DFT results

[HSE06 hybrid DFT] BaZn, slab cut parallel to the (110) plane, around 11 angstroms thick, outermost barium swapped out for calcium (remark: doubtful): work function = 2.98 eV
[vdW-DF2] InGaSSe2 (space group R3m): elastic constant C44 = 5.88 GPa, Poisson's ratio (Hill average) = 0.296
[DFT (PBEsol)] Ti4C3Bi (space group P6_3/mmc), Hf-for-Ti substitution (Hf(Ti)) (6-fold site), x_Hf = 3.12%: density of states within about 0.4 eV of the Fermi level = 0.469 states/eV per atom
[r2SCAN meta-GGA] SrAu2Zn2 (space group Cmme), Ga substituting for Zn (4-fold site), 1 in 12 (remark: doubtful: it includes the strain energy of another functional's geometry): substitution energy = -0.21 eV